Sr$_2$AmTaO$_6$ [P2$_1$/c] by HSE06 => calculated band gap 3.00 eV
Na2CuF5 [Imm2] by r2SCAN => calculated band gap 1.28 eV
LaF3 [P63cm] by HSE06 => calculated band gap 9.78 eV; vs lab value: LaF3 (P-3c1): band gap 9.7 eV
Mg$_2$Co$_6$C [Fm$\bar{3}$m] by HSE06 => calculated band gap 0.00 eV
Sm2Cu(SO4)2(TeO3)2 [P-1] by HSE06 (remark: 4f levels left out) => calculated band gap 4.35 eV
K$_3$Bi$_2$(PO$_4$)$_3$ [C2/c] by HSE06 => calculated band gap 5.33 eV
Rb$_2$Np$_3$ZrO$_{12}$ [R$\bar{3}$m] by HSE06 => calculated band gap 3.48 eV
CsNaZnS$_2$ [C2/c] by r2SCAN+rVV10 => calculated band gap 3.12 eV
lanthanum magnesium titanate [C2/m] by r2SCAN => calculated band gap 3.70 eV
Ra(OH)$_2$·H$_2$O [P2$_1$/m] by r2SCAN => calculated band gap 4.56 eV
Ca$_3$PbBr$_6$Cl$_2$ [C2/m] by HSE06 => calculated band gap 4.58 eV
K$_3$Cu$_2$HgF$_9$ [P$\bar{3}$m1] by HSE06 => calculated band gap 2.97 eV
Na$_2$TlAlF$_6$ [R3] by HSE06 => calculated band gap 6.09 eV
Cs$_3$Ag$_2$HP$_4$O$_{14}$ [P$\bar{1}$] by HSE06 => calculated band gap 2.41 eV
Li$_2$HfZrO$_2$N$_2$ [P4/mmm] by HSE06 => calculated band gap 0.66 eV
YIrO$_4$ [P2$_1$/c] by HSE06 => calculated band gap 1.19 eV
Ca$_2$NiN$_2$ [I4/mmm] by HSE06 => calculated band gap 2.42 eV
Ba$_6$N$_3$I$_2$Cl [P$\bar{3}$m1] by HSE06 => calculated band gap 1.91 eV
Mg$_4$NiO$_5$ [C2/m] by GW (G₀W₀@r2SCAN) => calculated band gap 5.76 eV
Zr$_3$Pd$_4$P$_4$ [Immm] by HSE06 => calculated band gap 0.00 eV
CsSi2BO6 [I41/acd] by HSE06 => calculated band gap 7.17 eV
Ca$_2$YWO$_6$ [C2/m] by HSE06 => calculated band gap 1.45 eV
Sc$_8$MgC$_4$ [C2/m] by r2SCAN => calculated band gap 0.00 eV
Ca$_2$NiIrO$_6$ [P2$_1$/c] by HSE06 => calculated band gap 1.86 eV
YMg$_3$Ag$_2$ [P6$_3$/mmc] by r2SCAN => calculated band gap 0.00 eV
C$_{14}$H$_{14}$N$_4$O$_3$S [P2$_1$] by HSE06 => calculated band gap 3.74 eV
La$_4$AsSeS$_2$ [P2/m] by r2SCAN+rVV10 => calculated band gap 0.00 eV
Rb$_2$TlRuCl$_6$ [I4/m] by HSE06 => calculated band gap 2.02 eV
Zn$_2$P$_4$O$_{12}$·8H$_2$O [P$\bar{1}$] by HSE06 => calculated band gap 6.96 eV
Sr$_2$RuCuN [P4/mmm] by HSE06 => calculated band gap 0.00 eV
monoclinic praseodymium orthophosphate by HSE06 (remark: 4f levels left out) => calculated band gap 7.44 eV
CaYSn2 [Pmc21] by r2SCAN => calculated band gap 0.00 eV